Computed values

Calculations on the (11-20) facet of indium aluminum arsenide (InAlAs2) (P3m1, #156) (4.1 Å thick film) with HSEsol yield a VBM depth below vacuum of 6.01 eV.

With DFT-PBEsol, we obtain for the (110) facet of hafnium tin sulfide (HfSnS4) (Imma, #74) (10.3 Å thick film) a VBM depth below vacuum of 6.23 eV.